First-principles data

r²SCAN gives InAl4As4Sb (I-4m2) a m$_{e}$* of 0.14 m₀.
GAM gives Ca$_{2}$ZnO$_{2}$ClBr (I4mm, No. 107) a m$_{e}$* of 0.34 m₀.
LDA gives Sn3P4 (P-43m) a m$_{e}$* of 0.28 m₀.
GGA-PBEsol predicts that RbMgSb (P4/nmm, No. 129) has a m$_{e}$* of 0.28 m₀.
LDA gives ordered Cd$_{0.75}$Zn$_{0.25}$Se$_{0.75}$Te$_{0.25}$ (P3m1, No. 156) a m$_{e}$* of 0.06 m₀.
GGA-PBEsol predicts that Sr2Se3 (I41md) (remark: doubtful: the gap is so narrow that the bands may be inverted) has a m$_{e}$* of 0.31 m₀.
AM05 gives ordered Hg$_{0.25}$Mg$_{0.75}$Se$_{0.75}$Te$_{0.25}$ (P3m1, No. 156) a m$_{e}$* of 0.10 m₀.
GGA-PBEsol gives ordered AlAs$_{0.6}$P$_{0.4}$ (R3m, No. 160) a m$_{e}$* of 0.31 m₀.
r2SCAN+D3(BJ)-ATM predicts that barium aluminum tantalate (Fm-3m, No. 225) has a m$_{e}$* of 0.92 m₀.
LDA predicts that LaMoN$_{3}$ (Pmc2$_{1}$, No. 26) has a m$_{e}$* of 1.26 m₀.
GGA-PBEsol predicts that RbLiCdTe$_{2}$ (I-4m2, No. 119) has a m$_{e}$* of 0.15 m₀.
r²SCAN predicts that Ge$_{4}$O$_{2}$SBr$_{2}$ (C2/m, No. 12) has a m$_{e}$* of 0.39 m₀.
HISS predicts that ordered CdGeAs$_{0.5}$P$_{1.5}$ (C2, No. 5) has a m$_{e}$* of 0.11 m₀.
r²SCAN gives CsInH$_{4}$ (F-43m, No. 216) a m$_{e}$* of 0.73 m₀.
LDA predicts that YGaAl2N4 (P-42m) (using the InGaAl2N4 cell parameters) has a m$_{e}$* of 0.26 m₀.
r²SCAN predicts that MgTlAsCl$_{6}$ (P312, No. 149) has a m$_{e}$* of 1.55 m₀.
GGA-PBEsol gives chalcopyrite lithium selenogallate a m$_{e}$* of 0.23 m₀.
r²SCAN predicts that Cs$_{2}$K$_{2}$OCl$_{2}$ (I4/mmm, No. 139) has a m$_{e}$* of 0.45 m₀.
r²SCAN gives Sn3TeSeI2 (Cm) (remark: doubtful) a m$_{e}$* of 0.66 m₀.
GGA-PBEsol gives CsRbAg2Te2 (P-3m1) a m$_{e}$* of 0.07 m₀.
HSE predicts that KAg3HfSe4 (P-43m) has a m$_{e}$* of 0.30 m₀.
GFN1-xTB (tight binding) gives TiSi$_{3}$C$_{4}$ (P-4m2, No. 115) (remark: doubtful) a m$_{e}$* of 4.82 m₀.
r²SCAN gives yttrium indium oxide (R3c, No. 161) a m$_{e}$* of 0.39 m₀.
r²SCAN predicts that Fr5HF4 (I4/m) has a m$_{e}$* of 0.60 m₀.